Simulation summary

GeSnSTe (P4/mmm) by PET-OMat-S (machine-learned potential) => lowest q = 0 optical phonon frequency ν_opt (minus sign if imaginary) -165.6 1/cm
ordered Ga₀.₇₅Al₀.₂₅P (P3m1, No. 156) by PBE => ΔH_f -0.47 eV atom⁻¹
Sn₂Ge₂P₂IBr, 2D sheet by r²SCAN+D3(BJ) (remark: doubtful) => ionisation energy 5.36 eV
ordered Ge₀.₂₅Si₀.₇₅ (P2/m, No. 10) by WC => calculated minimum direct band gap 0.516 eV
VWS₄ (P-6m2, No. 187), uniaxial strain ε = +1% along [1-100] by LDA => electronic density of states near the Fermi level (within about 0.2 eV) 0.505 states/eV per atom, maximum spin magnetic moment on a single atom 0.000 μ_B
W₃CsO₉ (P6/mmm, No. 191), 2.5 GPa by PBEsol => electronic density of states near the Fermi level (within about 0.4 eV) 0.119 states/eV per atom
Li₃SbO₄ (I4/mmm, No. 139) by PBEsol (remark: without LO-TO splitting) => ω_max(Γ) 702 1/cm
TaMoS4, sheet by PBE => vacuum work function 5.94 eV